Simulation summary

With vdW-DF2, we obtain for Tl substituting for Cd in AgCuCdGeSe4 (space group I-4) (1 in 4) a computed gap between filled and empty levels of 0.000 eV.
With DD-PBE0, we obtain for As substituting for S (site 1 of 5) in Cd5ZnS5Se (space group Cm) (10% As) a computed gap between filled and empty levels of 0.000 eV.